Task: estimate the ωB97X-D3(BJ) result for gaseous Ge(CH2Ph)Cl3⁻ (doublet, anion of: (benzyl)trichlorogermane).
Answer: largest Cl-Ge-Cl angle 154 degrees